RbCO2N4 (C2/c) by DFT-r2SCAN -> field gradient Vzz (C) 1.76 ×10²¹ V/m², field gradient's asymmetry (C) 0.22
KTeOF3 (P21) by DFT-r2SCAN -> field gradient Vzz (O) 11.3 ×10²¹ V/m², field gradient's asymmetry (O) 0.30, quadrupole coupling size (O) 6.97 MHz, highest NQR line (O) 2.06 MHz
tetragonal Pd<sub>6</sub>TiSb (P4/mmm) by DFT-r2SCAN -> field gradient Vzz (Ti) -2.14 ×10²¹ V/m², field gradient's asymmetry (Ti) 0.00, quadrupole coupling size (Ti) 12.8 MHz, highest NQR line (Ti) 2.74 MHz, field gradient Vzz (Sb) 2.28 ×10²¹ V/m², field gradient's asymmetry (Sb) 0.00
LaAg4Al2 (I4/mmm) by DFT-r2SCAN -> field gradient Vzz (Al) -0.18 ×10²¹ V/m², field gradient's asymmetry (Al) 0.00, quadrupole coupling size (Al) 0.654 MHz, highest NQR line (Al) 0.196 MHz
AgCr(PO4)2 (P-1) by r2SCAN+U -> field gradient Vzz (P) -2.37 ×10²¹ V/m², field gradient's asymmetry (P) 0.66
KCuTeSe3 (P21/m) by r2SCAN+rVV10 -> field gradient Vzz (K) -1.09 ×10²¹ V/m², field gradient's asymmetry (K) 0.56, quadrupole coupling size (K) 1.58 MHz, highest NQR line (K) 0.833 MHz, field gradient Vzz (Cu) -2.28 ×10²¹ V/m², field gradient's asymmetry (Cu) 0.24
Rb3Mn2Br8 (R-3m) by r2SCAN+U+rVV10 -> field gradient Vzz (Mn) -2.67 ×10²¹ V/m², field gradient's asymmetry (Mn) 0.00, quadrupole coupling size (Mn) 21.3 MHz, highest NQR line (Mn) 6.40 MHz
monoclinic Mn<sub>3</sub>CuI<sub>8</sub> (C2/m) by r2SCAN+U+rVV10 -> field gradient Vzz (Cu) 7.23 ×10²¹ V/m², field gradient's asymmetry (Cu) 0.03, quadrupole coupling size (Cu) 38.5 MHz, highest NQR line (Cu) 19.2 MHz
4H-strontium manganese trioxide (P6<sub>3</sub>/mmc) by r2SCAN+U -> field gradient Vzz (Mn) -0.63 ×10²¹ V/m², field gradient's asymmetry (Mn) 0.00, quadrupole coupling size (Mn) 5.04 MHz, highest NQR line (Mn) 1.51 MHz
hexagonal Nb<sub>4</sub>C<sub>2</sub>SbS (P-6m2) by DFT-r2SCAN -> field gradient Vzz (C) 0.37 ×10²¹ V/m², field gradient's asymmetry (C) 0.00, field gradient Vzz (Sb) -16.0 ×10²¹ V/m², field gradient's asymmetry (Sb) 0.00, quadrupole coupling size (Sb) 210 MHz, highest NQR line (Sb) 63.0 MHz
orthorhombic InMg<sub>2</sub>NaF<sub>8</sub> (Cmmm) by DFT-r2SCAN -> field gradient Vzz (Na) -0.98 ×10²¹ V/m², field gradient's asymmetry (Na) 0.04, quadrupole coupling size (Na) 2.46 MHz, highest NQR line (Na) 1.23 MHz, field gradient Vzz (Mg) 1.00 ×10²¹ V/m², field gradient's asymmetry (Mg) 0.12
monoclinic Tl<sub>2</sub>K<sub>3</sub>CsBr<sub>6</sub> (C2/m) by r2SCAN+rVV10 -> field gradient Vzz (Cs) 2.83 ×10²¹ V/m², field gradient's asymmetry (Cs) 0.94, quadrupole coupling size (Cs) 0.234 MHz, highest NQR line (Cs) 0.045 MHz, field gradient Vzz (Tl) -1.73 ×10²¹ V/m², field gradient's asymmetry (Tl) 0.22
monoclinic RhCa<sub>3</sub>C<sub>4</sub> (C2/m) by DFT-r2SCAN -> field gradient Vzz (Rh) -19.1 ×10²¹ V/m², field gradient's asymmetry (Rh) 0.28
rhombohedral NiCo<sub>3</sub> (R-3m) by DFT-r2SCAN -> field gradient Vzz (Ni) -0.01 ×10²¹ V/m²
K2Pd(CN)4 (P21/c) by DFT-r2SCAN -> field gradient Vzz (K) 1.06 ×10²¹ V/m², field gradient's asymmetry (K) 0.64, quadrupole coupling size (K) 1.55 MHz, highest NQR line (K) 0.826 MHz
thenardite-type cadmium orthosilicate by DFT-r2SCAN -> field gradient Vzz (Cd) -13.0 ×10²¹ V/m², field gradient's asymmetry (Cd) 0.58, field gradient Vzz (Si) 1.30 ×10²¹ V/m², field gradient's asymmetry (Si) 0.87, field gradient Vzz (O) -4.45 ×10²¹ V/m², field gradient's asymmetry (O) 0.54